Computed values

Task: estimate the RPA@r2SCAN result for SrH2PbO2BrCl [Cm, No. 8].
Answer: alloy formation enthalpy from the Cm parent compounds SrH2PbO2Br2 and SrH2PbO2Cl2 3.655 meV per atom